compound & case & theory & remark & ΔE (interstitial in Si bulk minus main interface site) [eV] & energy of the interstitial configuration at the interface, measured from the primary interface site [eV] & relative total energy with the impurity replacing an interfacial O atom, main interface site as zero [eV] & ΔE (substituting for O in bulk SiO$_2$, relative to the main interface site) [eV] & energy of the interstitial configuration in the interior of the SiO$_2$ layer, measured from the primary interface site [eV] \\
\hline
Cl as an interstitial at the interface of SiO2 on Si(111), abrupt model & 1.95×10¹⁴ per cm² & r2SCAN & another sort of site lies lower; energies inside the insulator are largely the cost of charging the slab; a lone dopant may differ; an idealized interface; this method failed its lab check & 2.06 & 0.00 & -0.75 & 0.59 & 1.26 \\